First-principles data

| Crystal | Case | Method | Remark | Result |
|---|---|---|---|---|
| reaction Mo(C6H6)2* → Mo(cyclo[CCHCHCHCHCH])(C6H6)* + H* on Si-terminated tetragonal MoSi2(112) precovered with 4.8 I per nm² | 1.65 nm² cell | rev-vdW-DF2 | this method missed its lab check on clean surfaces' barriers; includes a transfer of charge that depends on the cell, and is probably overstated; the surface itself rearranges; the layer rearranges into a higher form than its reference, and a lower one may exist; only an estimate, as no saddle converged | activation energy from the adsorbed reactant 1.35 eV |
| reaction Ru(acac)2(CO)2* → Ru(acac)(CO)2* + acac* on Al-terminated RuAl(100) precovered with 2.5 CH3 per nm² | 1.61 nm² cell, acac: acetylacetonate | harmonic transition-state theory on optB88-vdW//rev-vdW-DF2 | the same calculation in rev-vdW-DF2 missed its lab check on clean surfaces' barriers; any barrier to entering the layer is left out; may be too fast, as any rise to the separated fragments isn't counted | log10 of the reactive sticking coefficient at 300 °C, neglecting site blocking by the layer 0.0 |
| alpha-Al₂O₃ | substitutional Hf on the Al site adjacent to substitutional N on the O site, charge -1, spin 1/2, about C1 symmetry, nucleus: O with 3 Al at 1.81 to 1.94 Å and 1 Hf at 2.07 Å, 2.07 Å from the atom with the most spin | PBEsol on HSE06 geometries | - | ¹⁷O isotropic hyperfine coupling constant 1.47 MHz; anisotropic part b of the ¹⁷O hyperfine interaction (A∥ = a_iso + 2b) -5.87 MHz; e²qQ/h for ¹⁷O 2.05 MHz; net spin within the atom's Voronoi cell 0.069 electrons |
| Ir(CF₃C(O)CC(CF₃)O)(CO)₂* → Ir(CO)₂* + CF₃C(O)CC(CF₃)O* on Ir(100) | - | RPBE//rev-vdW-DF2 | - | activation energy from the adsorbed reactant 0.15 eV |